Compound & Case & Theory & Remark & Maximum possible log10 k∞ at 200 °C, k∞ in s⁻¹ & Maximum possible log10 k∞ at 300 °C, k∞ in s⁻¹ & Maximum possible log10 k∞ at 400 °C, k∞ in s⁻¹ \\
\hline
gas-phase reaction MoOBr3 → MoBr3 + O & - & a collision-limit estimate on PBE0-D3(BJ) & not checked against measurements & -46.3 & -35.3 & -27.6 \\
gas-phase reaction SiCl3(NMe2) → SiCl3 + NMe2 & - & a collision-limit estimate on PBE0-D3(BJ) & not checked against measurements & -22.8 & -15.4 & -10.2 \\
gas-phase reaction IrCl(CO)2 → Ir(CO)2 + Cl & - & a collision-limit estimate on ωB97M-V//PBE0-D3(BJ) & not checked against measurements; spin-orbit coupling is treated only roughly & -24.3 & -17.2 & -12.3 \\
the gas-phase reaction GeH2Cl2 → GeHCl2 + H & - & a collision-limit estimate on CCSD(T)//PBE0-D3(BJ) & not checked against measurements & -20.9 & -14.2 & -9.6 \\
gas-phase reaction InMeCl2 → InMeCl + Cl & - & a collision-limit estimate on r²SCAN-D4//PBE0-D3(BJ) & not checked against measurements & -24.5 & -17.2 & -12.0 \\
gas-phase reaction P(tBu)Cl2 → PCl2 + tBu & - & a collision-limit estimate on ωB97M(2)//PBE0-D3(BJ) & not checked against measurements & -10.8 & -5.5 & -1.7 \\
gas-phase reaction HfCl3(NHiPr) → HfCl3 + NHiPr & - & a collision-limit estimate on PBE0-D3(BJ) & not checked against measurements & -26.5 & -18.4 & -12.7 \\
gas-phase reaction ZrCl3(O2CH) → ZrCl3 + O2CH & - & a collision-limit estimate on r²SCAN-D4//PBE0-D3(BJ) & not checked against measurements & -33.4 & -24.3 & -17.9 \\
gas-phase reaction InH(NMe2)2 → In(NMe2)2 + H & - & a collision-limit estimate on ωB97M-V//PBE0-D3(BJ) & not checked against measurements & -16.6 & -10.8 & -6.7 \\
gas-phase reaction SnCl2(OiPr)2 → SnCl2(OiPr) + OiPr & - & a collision-limit estimate on ωB97M(2)//PBE0-D3(BJ) & not checked against measurements & -14.8 & -8.6 & -4.2 \\
gas-phase reaction WOF4 → WOF3 + F & - & a collision-limit estimate on PBE0-D3(BJ) & not checked against measurements & -39.5 & -29.4 & -22.3 \\
gas-phase reaction [In(vinyl)Cl2]2 → 2 In(vinyl)Cl2 & - & a collision-limit estimate on CCSD(T)//PBE0-D3(BJ) & not checked against measurements & 4.9 & 7.4 & 9.1 \\
gas-phase reaction GeMe3(dmp) → GeMe3 + dmp & dmp: 3-dimethylaminopropyl & a collision-limit estimate on CCSD(T)//PBE0-D3(BJ) & not checked against measurements & -16.0 & -9.6 & -5.1 \\
gas-phase reaction InF3(PH3) → InF3 + PH3 & - & a collision-limit estimate on ωB97M(2)//PBE0-D3(BJ) & not checked against measurements & 7.5 & 9.1 & 10.2 \\
the gas-phase reaction Zr(OH)(OMe)3 → Zr(OMe)3 + OH & - & a collision-limit estimate on PBE0-D3(BJ) & not checked against measurements & -37.8 & -28.1 & -21.2 \\
the gas-phase reaction Se(SH)2 → Se(SH) + SH & - & a collision-limit estimate on ωB97M-V//PBE0-D3(BJ) & not checked against measurements & -5.9 & -1.8 & 1.0 \\